Compound & Space group & System & Theory & Remark & Result \\
\hline
ScRuCo2C & No. 123 & +2% biaxial strain in the (001) plane, other dimensions held & DFT-r2SCAN & without LO-TO splitting & top zone-centre optical mode 572 cm-1 \\
SnHgSe2 & No. 59 & - & DFT-r2SCAN & - & near-Fermi-level density of states (DOS, window half-width ≈ 0.2 eV) 0.035 states/eV per atom \\
Hg2Zn3S2Te3 & No. 160 & - & PET-OMat-S (machine-learned potential) & - & lowest Γ-point phonon frequency excluding acoustic modes (imaginary reported as negative) 16.22 cm-1 \\
ScZrNi4Ga2 & No. 187 & on the lattice of LaZrNi4Ga2 & DFT-r2SCAN & - & ⟨d_NN⟩ 2.557 Å; average Sc-site bond length (8 nearest neighbors) 2.892 Å \\
chalcopyrite Ga2AsP & No. 122 & - & PET-OMAD-S (machine-learned potential) & - & formation energy -0.36 eV atom⁻¹ \\
Y6AlGaSe4 & C2/m & - & SCAN+rVV10 & - & near-Fermi-level density of states (DOS, window half-width ≈ 0.4 eV) 0.241 states/eV per atom \\
Mg2LaZn3 & No. 191 & - & PET-OMat-S (machine-learned potential) & without LO-TO splitting & top zone-centre optical mode 278 cm-1 \\
vacancy-ordered double perovskite cesium hafnium bromide & - & - & DFT-HSE06 & - & calculated band gap 4.50 eV \\
ZrSc2Pt3Pd3In3 & No. 44 & - & DFT-PBEsol & - & near-Fermi-level density of states (DOS, window half-width ≈ 0.4 eV) 0.515 states/eV per atom; G_H 38.15 GPa; Hill-averaged Young's modulus 105.8 GPa; max. Γ phonon freq. (computed cell) 226.5 cm-1; Voigt-Reuss-Hill Poisson ratio ν_VRH 0.386; longitudinal acoustic velocity (polycrystalline average) 4.235 km s⁻¹ \\
ZrTiAu & No. 107 & - & DFT-HSE06 & - & calculated band gap 0.00 eV \\
Ba2AlGa3Se8 & No. 6 & - & PET-OMat-S (machine-learned potential) & - & formation energy -1.15 eV atom⁻¹ \\
SrMgAu2 & No. 123 & - & DFT-r2SCAN & - & formation energy -0.65 eV atom⁻¹ \\
Ir4NbV3 & No. 139 & - & DFT-HSE06 & - & volume 14.0 Å³/atom \\
BaSrPb4Te6 & No. 12 & - & MN15-L & - & calculated band gap 1.55 eV \\
Ca2PtGaN & No. 123 & - & DFT-HSE06 & - & near-Fermi-level density of states (DOS, window half-width ≈ 0.2 eV) 0.488 states/eV per atom; G_H 34.07 GPa; Hill-averaged Young's modulus 88.83 GPa; second-order elastic constant C11 123.6 GPa; second-order elastic constant C12 10.67 GPa; second-order elastic constant C13 77.99 GPa \\
SrPt4In & No. 216 & - & rev-vdW-DF2 & - & calculated band gap 0.00 eV \\